Simulation summary

| Crystal | System | Functional | Distance from the Cd center to the coordinated carboxyl oxygen [Å] | Cd–O(hydroxo) bond length [Å] | Minimum Cd–O(H2O) bond distance [Å] | Longest Cd–O(aqua) distance [Å] |
|---|---|---|---|---|---|---|
| [Cd(C₃H₂O₄)(OH)(H₂O)₃]⁻(aq) | distorted trigonal bipyramidal, singlet, ligand bound by 1 carboxyl O; ligand, in any protonation state: malonate | B3LYP-D4/C-PCM with no outer waters | 2.260 | 2.112 | 2.360 | 2.438 |